DFT results

## La4Pd3Te8 in P-4m2
r2SCAN+rVV10 results
Im ε_inter at ħω = 3 eV: 11
Im ε_inter at ħω = 5 eV: 8.5

## ZrNiAl₅ in P4/mmm
r²SCAN results
Im ε_inter at ħω = 0.5 eV: 40
Im ε_inter at ħω = 0.75 eV: 32
Im ε_inter at ħω = 1 eV: 22
Im ε_inter at ħω = 1.25 eV: 21
Im ε_inter at ħω = 1.5 eV: 19
Im ε_inter at ħω = 2 eV: 19

## ScZn₂Al in P4/mmm
r²SCAN results
Im ε_inter at ħω = 0.5 eV: 30
Im ε_inter at ħω = 0.75 eV: 25
Im ε_inter at ħω = 1 eV: 25
Im ε_inter at ħω = 1.25 eV: 24
Im ε_inter at ħω = 1.5 eV: 17
Im ε_inter at ħω = 2 eV: 15

## Ag₂CuSbTe₄ in I4̄2m
r2SCAN+rVV10 results
Im ε_inter at ħω = 0.5 eV: 15
Im ε_inter at ħω = 0.75 eV: 13
Im ε_inter at ħω = 1 eV: 8.2
Im ε_inter at ħω = 1.25 eV: 7.3
Im ε_inter at ħω = 1.5 eV: 7.6
Im ε_inter at ħω = 2 eV: 6.0